Simulation summary

## intermetallic Y<sub>3</sub>Cu<sub>4</sub>Sn<sub>4</sub> (space group Immm, orthorhombic)
r²SCAN results
average Bader volume of Y: 16.5 Å³
average Bader volume of Cu: 16.5 Å³
average Bader volume of Sn: 27.7 Å³

## Ba<sub>2</sub>NpMoO<sub>6</sub> (barium neptunium molybdenum oxide) (space group I4/m, tetragonal)
r2SCAN+U results
electron effective mass: 5.40 mₑ